Ir₂YSi in No. 194 / r²SCAN+rVV10 / compression modulus: 209 GPa
YTlTe₄ in No. 125, start: r²SCAN / GW (G0W0 from r²SCAN) / calculated band gap: 0.74 eV